Computed values

Crystal, Space group, Case, Functional, Formation enthalpy [eV atom⁻¹], lab value
SrZnGaSi5As2, P3m1, -, DFT-r2SCAN, -0.28, -
LiCuB3N3I2, P21, no spin, r2SCAN+rVV10, -1.13, -
CaTi2O5, Cmcm, -, HSEsol, -3.33, -
BeSiSe3, Cm, -, DFT-r2SCAN, -0.59, -
TiAlB4, P6/mmm, -, DFT-r2SCAN, -0.53, -
BiMgSiS4, P4/nnc, -, DFT-r2SCAN, -0.86, -
TlIn4S5Br, Pmn21, -, r2SCAN+rVV10, -0.80, -
BaCdPbP2, R-3m, -, DFT-r2SCAN, -0.69, -
BeGa2S4, I-4, -, r2SCAN+rVV10, -0.95, -
Cs3TaTe4, Pnma, -, r2SCAN+rVV10, -1.04, -
CuGeAsS, R3m, -, DFT-HSE06, -0.28, -
defect chalcopyrite CoGa2S4, -, -, DFT-HSE06, -0.84, -
NaBi3Se4, Pm-3m, -, r2SCAN+rVV10, -0.49, -
Ca4InPb3, Im-3m, -, DFT-r2SCAN, -0.62, -
Rh3IrP4Te4, R3, -, DFT-r2SCAN, -0.58, -
Sr2Bi2O5, Pnma, -, DFT-r2SCAN, -2.13, -
Hg2GeSe4, Fddd, -, r2SCAN+rVV10, -0.18, -
AlO(OH), P2_1/m, -, DFT-r2SCAN, -2.47, "Al2O3(H2O) (boehmite, Cmcm): formation enthalpy -1980.7 kJ/mol (298 K)"
Cu2In3Al, P-4m2, -, DFT-r2SCAN, -0.07, -
CuGe2, Fm-3m, -, DFT-r2SCAN, 0.20, -
CuHg2AlTe4, Pmn21, -, r2SCAN+rVV10, -0.27, -
BaAs, P-62m, -, r2SCAN+rVV10, -1.30, -
Zn3W3O8, Cm, -, r2SCAN+U, -1.70, -
3R-CuAlO2, -, -, DFT-r2SCAN, -2.27, -
Tl2Se, R-3m, -, r2SCAN+rVV10, -0.41, "Tl2Se (phase not stated): formation enthalpy -94.1 kJ/mol, or -0.325 eV/atom (298.15 K)"
Tl2HgS2, C2/m, -, DFT-r2SCAN, -0.32, -
CsDySb2Te5, Pnma, -, r2SCAN+rVV10, -0.78, -
Na2Zn4W4SiO16F6, P-1, -, r2SCANh, -2.44, -
Co7Si6O12Cl14, P-3, -, r2SCAN+U+rVV10, -1.97, -
Mg4HgCd2ZnSb16, P1, -, r2SCAN+rVV10, -0.10, -
Ba2ZnAs2, Ibam, -, DFT-r2SCAN, -1.17, -
GeSbTe3, C2/m, -, HSE06+D3, -0.08, -